DFT results

r²SCAN gives K3CuS2 (space group I4_132) a G-modulus of 8 GPa and a Young's modulus of elasticity of 21 GPa.
r²SCAN+rVV10 gives a (110) slab of PbPtSnO6 (space group P4_2nm) a VBM depth below vacuum of 6.84 eV.